Calculated properties

trigonal Sr-Mg-Cu-Ga compound SrMgCu$_{2}$Ga$_{2}$(11$\bar{2}$0) surface (space group #164), 6.4 Å thick by r²SCAN => N(E) within ~0.2 eV of E$_{F}$ 0.530 states/eV per atom
Cu-Au-Sn compound CuAu$_{5}$Sn$_{4}$, (110)-cut slab, ~12 Å thick by r²SCAN (remark: doubtful) => N(E) within ~0.2 eV of E$_{F}$ 0.339 states/eV per atom
hexagonal barium nickel germanide BaNi$_{2}$Ge(10$\bar{1}$0) surface (space group #194), 7.1 Å thick by r²SCAN (remark: doubtful) => N(E) within ~0.2 eV of E$_{F}$ 0.690 states/eV per atom
Zr3Al2 (space group P42/mnm), (100) surface, 3.8 Å film by HSE => N(E) within ~0.2 eV of E$_{F}$ 0.947 states/eV per atom